Simulation summary

Crystal	Symmetry	Method	Remark	Energy of mixing from PbTe and HgTe in the Fm-3m structure [meV/atom]
cubic HgPb$_{3}$Te$_{4}$	Pm$\bar{3}$m	MS2	doubtful: the cell and its end members may not have kept one structure	37.98